Simulation summary

Crystal  Case  Functional  Remark  Result
amorphous In-Ga-O with In:Ga = 1:5  O atom (bonded to 3 Ga at 1.86 to 1.95 Å) (the higher in coupling of 2 such), defect-free, quenched sample 7  r²SCAN with semicore states  such values missed their lab check; a learned potential made the glass  C_Q(¹⁷O) 5.38 MHz
amorphous In-Ga oxide (In:Ga = 2:1)  O atom (bonded to 2 In and 2 Ga at 2.03 to 2.25 Å), defect-free, quenched sample 4  LAK on r²SCAN geometries  such values missed their lab check; a learned potential made the glass; the sign means little, as η is near 1  C_Q(¹⁷O) 1.09 MHz
amorphous In-Zn-O with In:Zn = 1:5  O atom (bonded to 4 Zn; 2.97 Å from the defect) at an O vacancy (charge 0; the missing O was bonded to 4 Zn; nearest metals Zn at 1.7 Å, Zn at 1.7 Å, Zn at 1.8 Å, Zn at 2.4 Å and Zn at 3.2 Å)  HSE06 on r²SCAN geometries  such values missed their lab check; a learned potential made the glass  C_Q(¹⁷O) -1.42 MHz
amorphous In-Zn oxide (In:Zn = 1:3)  O atom (bonded to 1 In and 3 Zn; 3.15 Å from the defect) at interstitial H (charge +1; as a hydroxyl; nearest metals Zn at 2.3 Å, Zn at 2.4 Å, In at 2.7 Å, Zn at 2.9 Å and Zn at 3.2 Å)  DFT (r2SCAN)  such values missed their lab check; a learned potential made the glass; includes a lasting rearrangement of the glass  C_Q(¹⁷O) 2.08 MHz; η (EFG) 0.69
amorphous In-Ga-Zn oxide (In:Ga:Zn = 2:3:1)  O atom (bonded to 2 In and 1 Ga; 3.50 Å from the defect) at an O vacancy holding one H (charge -1; as H on metal; the missing O was bonded to 1 In and 2 Ga; nearest metals Ga at 1.7 Å, In at 1.8 Å, Ga at 2.1 Å, Ga at 3.0 Å and Ga at 3.5 Å)  DFT (r2SCAN)  such values missed their lab check; a learned potential made the glass; the structure isn't a minimum in HSE06; metals trap two of the electrons, and in HSE06 such forms are almost never as stable as charge +1; includes a lasting rearrangement of the glass  C_Q(¹⁷O) 4.04 MHz; η (EFG) 0.24
amorphous In-Zn oxide (In:Zn = 2:1)  O atom (bonded to 3 In; 3.09 Å from the defect) at interstitial H (charge +1; as a hydroxyl; nearest metals In at 2.6 Å, In at 2.6 Å, In at 2.9 Å, In at 3.4 Å and In at 3.5 Å)  DFT (r2SCAN)  such values missed their lab check; a learned potential made the glass; the sign means little, as η is near 1  C_Q(¹⁷O) -1.92 MHz; η (EFG) 0.95
amorphous-phase Ga2O3  O atom (bonded to 3 Ga at 1.86 to 1.94 Å), defect-free, quenched sample 5  r²SCAN with semicore states  such values missed their lab check; a learned potential made the glass  C_Q(¹⁷O) 5.45 MHz
amorphous In-Ga-Zn oxide (In:Ga:Zn = 3:2:1)  O atom (bonded to 1 In, 1 Ga and 1 Zn; 3.55 Å from the defect) at interstitial H (charge -1; as a hydroxyl; nearest metals Ga at 2.3 Å, Ga at 2.6 Å, Zn at 2.6 Å, Ga at 2.7 Å and In at 2.9 Å)  HSE06 on r²SCAN geometries  such values missed their lab check; a learned potential made the glass; it may ionize in a larger cell; metals trap two of the electrons, and in HSE06 such forms are almost never as stable as charge +1  C_Q(¹⁷O) 6.43 MHz
amorphous In-Zn oxide (In:Zn = 5:1)  O atom (bonded to 3 In and 1 Zn; 2.69 Å from the defect) at two interstitial H from a split H2 (charge 0; as one H on metal and a hydroxyl; the metals nearest to either H are In at 1.8 Å, Zn at 2.3 Å, Zn at 2.4 Å, In at 2.8 Å and In at 2.8 Å)  LAK on r²SCAN geometries  such values missed their lab check; a learned potential made the glass; the sign means little, as η is near 1  C_Q(¹⁷O) -2.26 MHz
amorphous In-Ga-O with In:Ga = 1:1  O atom (bonded to 4 In at 2.12 to 2.26 Å), defect-free, quenched sample 5  r²SCAN with semicore states  such values missed their lab check; a learned potential made the glass; the sign means little, as η is near 1  C_Q(¹⁷O) 2.66 MHz
amorphous mixed oxide of indium, gallium and zinc in the atomic proportions 1:3:2  O atom (bonded to 1 In and 2 Ga; 3.31 Å from the defect) at interstitial H (charge -1; as a hydroxyl; nearest metals Zn at 2.7 Å, Ga at 2.7 Å, Ga at 2.9 Å, In at 2.9 Å and Ga at 3.2 Å)  HSE06 on r²SCAN geometries  such values missed their lab check; a learned potential made the glass; metals trap two of the electrons, and in HSE06 such forms are almost never as stable as charge +1  C_Q(¹⁷O) 5.27 MHz
amorphous Ga-Zn oxide (Ga:Zn = 2:1)  O atom (bonded to 2 Ga and 1 Zn at 1.84 to 2.03 Å), defect-free, quenched sample 8  LAK on r²SCAN geometries  such values missed their lab check; a learned potential made the glass  C_Q(¹⁷O) 5.08 MHz
amorphous In-Ga-Zn oxide (In:Ga:Zn = 4:1:1)  O atom (bonded to 1 In and 2 Ga at 1.87 to 2.22 Å), defect-free, quenched sample 6  LAK on r²SCAN geometries  such values missed their lab check; a learned potential made the glass  C_Q(¹⁷O) 4.85 MHz
amorphous mixed oxide of indium, gallium and zinc in the atomic proportions 1:4:1  O atom (bonded to 1 In and 2 Ga; 3.48 Å from the defect) at interstitial H (charge -1; as a hydroxyl; nearest metals Ga at 2.3 Å, Ga at 2.4 Å, Ga at 2.6 Å, Ga at 2.7 Å and Ga at 2.8 Å)  DFT (r2SCAN)  such values missed their lab check; a learned potential made the glass; metals trap two of the electrons, and in HSE06 such forms are almost never as stable as charge +1; includes a lasting rearrangement of the glass  C_Q(¹⁷O) 6.73 MHz; η (EFG) 0.17
amorphous In-Ga oxide (In:Ga = 3:1)  O atom (bonded to 3 In and 1 Ga at 1.94 to 2.26 Å), defect-free, quenched sample 8  LAK on r²SCAN geometries  such values missed their lab check; a learned potential made the glass  C_Q(¹⁷O) 1.81 MHz
low-density a-InGaZnO4 model with ρ = 5.24 g·cm⁻³  O atom (bonded to 1 Ga and 3 Zn; 3.52 Å from the defect) at an O vacancy with one H 3.7 Å away (charge -1; as H on metal; the missing O was bonded to 1 In and 2 Zn; the metals nearest to the vacant site are In at 1.7 Å, Zn at 1.8 Å, Zn at 1.9 Å, Zn at 2.5 Å and Zn at 3.2 Å)  LAK on r²SCAN geometries  such values missed their lab check; a learned potential made the glass; metals trap two of the electrons, and in HSE06 such forms are almost never as stable as charge +1  C_Q(¹⁷O) -2.89 MHz
amorphous In2O3  O atom (bonded to 3 In; 3.11 Å from the defect) at an O vacancy with one H 3.3 Å away (charge -1; as H on metal; the missing O was bonded to 3 In; the metals nearest to the vacant site are In at 1.4 Å, In at 1.9 Å, In at 2.3 Å, In at 3.1 Å and In at 3.8 Å)  LAK on r²SCAN geometries  such values missed their lab check; a learned potential made the glass; metals trap two of the electrons, and in HSE06 such forms are almost never as stable as charge +1  C_Q(¹⁷O) 4.82 MHz
amorphous mixed oxide of indium, gallium and zinc in the atomic proportions 3:1:1  O atom (bonded to 4 In; 2.41 Å from the defect) at an O vacancy with one H 3.4 Å away (charge -1; as H on metal; the missing O was bonded to 2 In, 1 Ga and 1 Zn; the metals nearest to the vacant site are In at 1.9 Å, In at 1.9 Å, In at 2.5 Å, Zn at 2.5 Å and Ga at 3.3 Å)  LAK on r²SCAN geometries  such values missed their lab check; a learned potential made the glass; metals trap two of the electrons, and in HSE06 such forms are almost never as stable as charge +1  C_Q(¹⁷O) 1.43 MHz
amorphous In-Ga-Zn oxide (In:Ga:Zn = 2:1:3)  O atom (bonded to 1 In, 1 Ga and 1 Zn; 3.25 Å from the defect) at interstitial H (charge -1; as a hydroxyl; nearest metals Zn at 2.5 Å, Zn at 2.6 Å, In at 2.8 Å, Ga at 3.0 Å and In at 3.2 Å)  DFT (r2SCAN)  such values missed their lab check; a learned potential made the glass; it may ionize in a larger cell; metals trap two of the electrons, and in HSE06 such forms are almost never as stable as charge +1; includes a lasting rearrangement of the glass  C_Q(¹⁷O) 5.04 MHz; η (EFG) 0.56
amorphous In-Zn oxide (In:Zn = 1:1)  O atom (bonded to 2 In and 2 Zn; 2.86 Å from the defect) at an O vacancy with one H 2.0 Å away (charge -1; as H on metal; the missing O was bonded to 1 In and 3 Zn; the metals nearest to the vacant site are In at 1.6 Å, Zn at 1.9 Å, Zn at 2.1 Å, Zn at 2.6 Å and Zn at 3.3 Å)  LAK on r²SCAN geometries  such values missed their lab check; a learned potential made the glass; it may ionize in a larger cell; metals trap two of the electrons, and in HSE06 such forms are almost never as stable as charge +1  C_Q(¹⁷O) 1.20 MHz
amorphous In-Ga-Zn oxide (In:Ga:Zn = 10:1:1)  O atom (bonded to 4 In; 3.75 Å from the defect) at an O vacancy holding one H (charge -1; as H on metal; the missing O was bonded to 4 In; nearest metals In at 1.7 Å, In at 1.9 Å, In at 2.6 Å, In at 2.6 Å and In at 4.0 Å)  HSE06 on r²SCAN geometries  such values missed their lab check; a learned potential made the glass; it may ionize in a larger cell; metals trap two of the electrons, and in HSE06 such forms are almost never as stable as charge +1  C_Q(¹⁷O) -3.39 MHz
amorphous In-Ga-Zn oxide (In:Ga:Zn = 1:2:1)  O atom (bonded to 2 Ga and 1 Zn; 2.80 Å from the defect) at an O vacancy holding one H (charge +1; as H on metal; the missing O was bonded to 2 In, 1 Ga and 1 Zn; nearest metals Zn at 2.0 Å, In at 2.2 Å, In at 2.3 Å, Ga at 2.5 Å and In at 3.3 Å)  HSE06 on r²SCAN geometries  such values missed their lab check; a learned potential made the glass  C_Q(¹⁷O) 6.50 MHz
amorphous In-Ga-Zn oxide (In:Ga:Zn = 1:3:6)  O atom (bonded to 1 Ga and 3 Zn at 1.91 to 2.07 Å), defect-free, quenched sample 5  r²SCAN with semicore states  such values missed their lab check; a learned potential made the glass  C_Q(¹⁷O) -1.94 MHz
amorphous In-Ga-Zn oxide (In:Ga:Zn = 1:1:4)  O atom (bonded to 1 In, 1 Ga and 2 Zn; 1.91 Å from the defect) at interstitial H (charge +1; as a hydroxyl; nearest metals Zn at 2.4 Å, Zn at 2.4 Å, Zn at 2.5 Å, Zn at 2.7 Å and In at 2.7 Å)  LAK on r²SCAN geometries  such values missed their lab check; a learned potential made the glass  C_Q(¹⁷O) 2.29 MHz